First-principles data

Hf2Ir9Zr in No. 123 was studied in PET-OMat-S (machine-learned potential), where its elastic constant C44 equals 200.7 GPa and its Poisson's ratio (Hill average) equals 0.256.